First-principles data

Task: estimate the PBE result for B2 AlRu (space group Pm-3m).
Answer: average DOS within approximately ±0.2 eV of the Fermi level 0.820 states/eV per atom, average v_F 5.402 10⁵ m/s, unscreened plasma energy averaged over polarisation directions 7.720 eV and ρ_0λ averaged over transport directions 5.593 10⁻¹⁶ Ω m²

Task: estimate the optB88-vdW result for a nanosheet of ordered W₀.₅Mo₀.₅TeS (in-plane ε_xx = ε_yy = +4.8%).
Answer: average DOS within approximately ±0.2 eV of the Fermi level 0.328 states/eV per atom, strain energy per atom 56.59 meV per atom and average in-plane stress σ_2D (+ tensile, − compressive) 4.871 N/m

Task: estimate the PBEsol result for PbSnBi₂ (space group R3m, rhombohedral) (remark: doubtful: the k-mesh, or the interpolation on it, may be too coarse).
Answer: average DOS within approximately ±0.2 eV of the Fermi level 0.532 states/eV per atom and average v_F 10.08 10⁵ m/s

Q: What does r2SCAN give for HfVN2 (space group R-3m)?
A: The average DOS within approximately ±0.2 eV of the Fermi level is 0.463 states/eV per atom and the average v_F is 4.331 10⁵ m/s.

Task: estimate the PBEsol result for Ru₃Co (space group Imm2, orthorhombic).
Answer: average DOS within approximately ±0.2 eV of the Fermi level 1.032 states/eV per atom, average v_F 3.971 10⁵ m/s, spin polarization around the Fermi energy 4.74 % and largest on-site spin moment 0.701 Bohr magnetons

Task: estimate the BLYP result for HfMoN₂ (space group P6̄m2, hexagonal) (biaxially strained by +0.75% in the (0001) plane).
Answer: average DOS within approximately ±0.2 eV of the Fermi level 0.644 states/eV per atom and average v_F 2.852 10⁵ m/s

Q: What does PBEsol give for ordered Hf₀.₅Ti₁.₅N (space group Amm2, orthorhombic) (biaxially strained by -0.5% in the (010) plane)?
A: The average DOS within approximately ±0.2 eV of the Fermi level is 0.470 states/eV per atom, the strain energy per atom is 1.022 meV per atom and the average in-plane normal stress (+ tensile, − compressive) is -2.554 GPa.

Task: estimate the LDA result for L12 TiAl₃ (space group Pm3̄m, cubic).
Answer: average DOS within approximately ±0.2 eV of the Fermi level 0.579 states/eV per atom and average v_F 5.260 10⁵ m/s

Task: estimate the PBE result for Ta₂WTiSi₄ (space group Pmm2, orthorhombic).
Answer: average DOS within approximately ±0.2 eV of the Fermi level 0.442 states/eV per atom

Task: estimate the AM05 result for Hf₄Ta₃ (space group Imm2, orthorhombic) (at a pressure of 3 GPa).
Answer: average DOS within approximately ±0.2 eV of the Fermi level 1.287 states/eV per atom

Task: estimate the optB88-vdW result for Fe6PtNi (space group P4/mmm) (-1% biaxial strain in the (001) plane).
Answer: average DOS within approximately ±0.2 eV of the Fermi level 0.978 states/eV per atom, spin polarization around the Fermi energy -57.95 % and largest on-site spin moment 2.640 Bohr magnetons

Task: estimate the PBE+U+D3(BJ) result for AuAlO₂ (space group P3m1, trigonal) (remark: doubtful).
Answer: average DOS within approximately ±0.2 eV of the Fermi level 0.492 states/eV per atom

Q: What does r2SCAN+D4 give for Ca₃Ga (space group Fm3̄m, cubic) (at a pressure of 4 GPa)?
A: The average DOS within approximately ±0.2 eV of the Fermi level is 0.703 states/eV per atom and the average v_F is 3.554 10⁵ m/s.

Task: estimate the AM05 result for Mo4N3 (space group I4/mmm).
Answer: average DOS within approximately ±0.2 eV of the Fermi level 0.871 states/eV per atom

Q: What does LDA give for Ba₂CdTeS₆ (space group I4/m, tetragonal) (at a pressure of 3 GPa)?
A: The average DOS within approximately ±0.2 eV of the Fermi level is 0.224 states/eV per atom.

Q: What does PBEsol give for NiAs-type MoN (-1.2% axial strain in the [0001] direction)?
A: The average DOS within approximately ±0.2 eV of the Fermi level is 0.445 states/eV per atom, the average v_F is 7.145 10⁵ m/s, the strain energy per atom is 3.077 meV per atom and the uniaxial stress (tension positive) is -8.339 GPa.

Q: What does rev-vdW-DF2 give for TiMo7 (space group C2/m) (-3% uniaxial strain along [001], other dimensions held)?
A: The average DOS within approximately ±0.2 eV of the Fermi level is 0.516 states/eV per atom.

Q: What does PBEsol give for Mo₂As₂O (space group R3̄m, rhombohedral) (+1.5% axial strain in the [0001] direction)?
A: The average DOS within approximately ±0.2 eV of the Fermi level is 0.711 states/eV per atom, the strain energy per atom is 2.316 meV per atom and the uniaxial stress (tension positive) is 2.536 GPa.

Task: estimate the PBEsol result for PtNiAl₃ (space group P3m1, trigonal).
Answer: average DOS within approximately ±0.2 eV of the Fermi level 0.209 states/eV per atom

Task: estimate the vdW-DF result for BaPt₃O₆ (space group Cmmm, orthorhombic).
Answer: average DOS within approximately ±0.2 eV of the Fermi level 0.381 states/eV per atom

Q: What does TPSS give for PtCuAl4 (space group P4/mmm)?
A: The average DOS within approximately ±0.2 eV of the Fermi level is 0.355 states/eV per atom.

Q: What does LDA give for ordered TiSe₀.₅S₀.₅ (space group Pmc2₁, orthorhombic)?
A: The average DOS within approximately ±0.2 eV of the Fermi level is 0.534 states/eV per atom.

Q: What does revPBE give for body-centered cubic Ta?
A: The average DOS within approximately ±0.2 eV of the Fermi level is 1.367 states/eV per atom and the average v_F is 5.758 10⁵ m/s.

Task: estimate the PBE result for delta-TiN.
Answer: average DOS within approximately ±0.2 eV of the Fermi level 0.426 states/eV per atom and average v_F 6.995 10⁵ m/s